crystal & symmetry & case & method & result \\
\hline
Pt3 Ti5 & Cmmm & Zn$_{\mathrm{Pt}}$ (next to 4 Pt and 8 Ti), 1 in 12 & r²SCAN & substitution energy 1.3 eV \\
Rh3 Ru1 & - & (100) thin film, about 8 Å thick & HSE06 & computed band gap 0.0 eV \\